First-principles data

* Sr2ZrTiO6 (P4/mmm): PBE formation energy referenced to the Pm-3m phases of SrTiO3 and SrZrO3 14.99 meV per atom